{"formula": "H-passivated Si(100)-2×1 with each dimer atom bonded to one H", "case": "reaction Si-H* + PH3 → Si-PH2* + H2, supercell area of 1.18 nm²", "xc": "HSE06-D3(BJ)//r²SCAN+rVV10", "remark": "not checked against measurements", "reaction energy (from the separated reactants to the adsorbed products) [eV]": -0.41, "reaction energy (from the separated reactants to the separated products) [eV]": -0.35, "desorption energy of the gaseous product [eV]": 0.06}
{"formula": "amorphous SiO2 with 4.1 OH per nm²", "case": "reaction O-H* + O-SiH2I* → (O)2SiH2* + HI (later ligand exchange; following O-H* + SiH2I2 → O-SiH2I* + HI; the grafted Si is bonded to one O of the surface), 1.45 nm² cell", "xc": "RPBE//r²SCAN+rVV10", "remark": "not checked against measurements; one patch of a glass that a learned potential made", "reaction energy (to the separated products) [eV]": 0.00, "reaction energy (to the adsorbed products, before desorption) [eV]": 0.01, "desorption energy of the gaseous product [eV]": -0.01}
{"formula": "the reaction CH2C(C)C(C)CH2O* → CH2C(C)C(C)CHO* + H* on Ru(0001)", "xc": "RPBE//rev-vdW-DF2", "remark": "not checked against measurements", "reaction energy (each species adsorbed separately) [eV]": -0.22}
{"formula": "RhF* → Rh* + F* on Rh(111)", "xc": "optB88-vdW//rev-vdW-DF2", "remark": "this method puts whole depositions too far uphill", "reaction energy (each species adsorbed separately) [eV]": 0.60}
{"formula": "elementary step Al(CH3)Cl* + * → Al(CH3)* + Cl* on Mo(111)", "xc": "optB88-vdW//rev-vdW-DF2", "remark": "this method puts whole depositions too far uphill", "reaction energy (each species adsorbed separately) [eV]": -0.18}
{"formula": "*Mo(NH2)I3 + *H → *Mo(NH2)I2 + *HI over Mo/N-terminated β-phase Mo2N(001)", "xc": "r²SCAN+rVV10//rev-vdW-DF2", "remark": "this method puts whole depositions too far uphill; the program warned about an electronic state; close to its periodic image, so may depend on the cell's size", "reaction energy (each species adsorbed separately) [eV]": 2.03}
{"formula": "SiBr3N(CH3)2(ads) → N(CH3)2(ads) + SiBr3(ads) on C49-TiSi2(021) (Si termination, a < c < b)", "xc": "RPBE//rev-vdW-DF2", "remark": "not checked against measurements", "reaction energy (each species adsorbed separately) [eV]": -0.44}
{"formula": "otherwise adsorbate-free GaAs(110) surface", "case": "reaction Ga(CH3)2* → GaCH3* + CH3* (decomposition of an adsorbed fragment; the group's CH3 moves to a surface Ga atom that is bonded to its site, and its Ga atom bonds to a surface As atom that is two bonds from its site) at two bonded surface atoms (Ga-CH3 and As-Ga(CH3)2), surface supercell of 1.35 nm²", "xc": "HSE06-D3(BJ)//r²SCAN+rVV10", "remark": "not checked against measurements", "reaction energy [eV]": 0.25}
{"formula": "the reaction BF* → B* + F* on Ir(211)", "xc": "r²SCAN+rVV10//rev-vdW-DF2", "remark": "not checked against measurements", "reaction energy (each species adsorbed separately) [eV]": 0.82}
{"formula": "otherwise bare Si(001)-2×1 with a single-atomic-layer Ge termination", "case": "reaction In(CH3)2* → InCH3* + CH3* (decomposition of an adsorbed fragment; the group's CH3 moves to a surface Ge atom that is three or more bonds from its site, and its In atom bonds to a surface Ge atom that is two bonds from its site) at the two atoms of one dimer (Ge-In(CH3)2 and Ge-CH3), surface supercell of 2.36 nm²", "xc": "RPBE//r²SCAN+rVV10", "remark": "not checked against measurements", "reaction energy (to the product, at the best site found) [eV]": -0.57}
{"formula": "reaction Al(C2H5)(Cp)* → Al(C2H5)* + (Cp)* on Al-terminated γ-TiAl(110)", "xc": "RPBE//rev-vdW-DF2", "remark": "this method puts whole depositions too far uphill", "reaction energy (each species adsorbed separately) [eV]": -0.42}
{"formula": "vitreous Ta2O5", "case": "reaction Ta-O + HF → Ta-F + H-O of one molecule with one Ta-O bond, representative scissile bond of 2.07 Å, attacked Ta center 6-fold coordinated by O, departing O 3-fold by Ta, angled 106° and 106° from that bond", "xc": "PBE0-D3(BJ) on r²SCAN+rVV10 geometries", "remark": "the same calculation in r2SCAN+rVV10 missed its lab check on reaction energies; a learned potential made the glass; other bonds change too; the search is unsure in glasses with a metal; the attacked bond doesn't fully break", "reaction energy (from the free gas and the empty glass, negative if favourable) [eV]": 0.79}